[SevenNet-0 (machine-learned potential)] SrCo₂Ge₂ (I4/mmm): volume = 18.0 Å³ per atom
[PBE+D3(BJ)] 2H-WSe₂, (0001) biaxial strain, ε = -0.75%: theoretical smallest direct gap = 1.660 eV [lab value: unstrained WSe2 (2H, P63/mmc): smallest direct gap 1.71 eV (77 K, A exciton transition energy, exciton binding not added)]
[HSE] Pb₂SnTiO₆ (P4/mmm): theoretical band gap = 3.06 eV
[LDA] CaCo2Si4O12 (C2): density of states within about 0.4 eV of the Fermi level = 0.341 states/eV per atom, spin polarisation near the Fermi level = -57.16 %, largest spin moment on one atom = 2.860 μB